Calculated properties

[r²SCAN] wurtzite AlN (P63mc, hexagonal), substitutional lithium impurity at the aluminum site complexed with an interstitial hydrogen atom, net charge -1 e (remark: such values missed their lab check, which had only other elements): initial-state Al 2p core-level binding-energy shift relative to the perfect crystal, averaged over 3 atoms 3.0 Å from the defect center = -0.28 eV, initial-state Al 2p core-level binding-energy shift relative to the perfect crystal, averaged over 5 atoms 3.1 Å from the defect center = -0.76 eV, initial-state Al 2p core-level binding-energy shift relative to the perfect crystal, averaged over 3 atoms 3.2 Å from the defect center = -0.70 eV
[r²SCAN] alpha-Al2O3 (R-3c), Hf on Al's site next to interstitial O, charge +1 (remark: such values missed their lab check, which had only other elements): initial-state Al 2p core-level binding energy shift relative to the pristine crystal for an atom 2.3 Å from the defect center = 0.03 eV, initial-state Al 2p core-level binding energy shift relative to the pristine crystal for an atom 2.5 Å from the defect center = 0.75 eV, initial-state Al 2p core-level binding energy shift relative to the pristine crystal for an atom 2.8 Å from the defect center = 0.66 eV, initial-state Al 2p core-level binding energy shift relative to the pristine crystal for an atom 3.7 Å from the defect center = 0.46 eV